Calculated properties

With B3LYP-D4/C-PCM with no outer waters, we obtain for [Au(C2HO4)(H2O)3]²⁺ dissolved in water (square planar, singlet, ligand bound by 1 carboxyl O, protonated at carboxyl O; ligand, in any protonation state: oxalate) an Au-O(carboxy) bond length of 1.976 Å, a shortest Au–O(water) distance of 2.008 Å and a longest Au–O(aqua) distance of 2.040 Å.